Computed values

We ran r²SCAN on an O atom (bonded to 1 In and 2 Ga; 3.05 Å from the defect) at an O vacancy holding one H (charge -1; as H on metal; the missing O was bonded to 2 In and 2 Zn; nearest metals In at 1.7 Å, Zn at 1.8 Å, In at 2.1 Å, Zn at 2.3 Å and Ga at 3.4 Å) in low-density a-InGaZnO<sub>4</sub> model with ρ = 5.24 g·cm⁻³ (remark: such values missed their lab check; a learned potential made the glass; it may ionize in a larger cell; metals trap two of the electrons, and in HSE06 such forms are almost never as stable as charge +1) and found that its quadrupole coupling C_Q of ¹⁷O is 4.96 MHz and its field-gradient asymmetry η is 0.37.